clean molybdenum (110) surface, inhibitor layer of benzoic acid (bound by PhCOOH → C7H5O2* + ½ H2), lateral cell area 1.54 nm², 0.7 molecules per square nanometre by r²SCAN+rVV10 => Φ 4.44 eV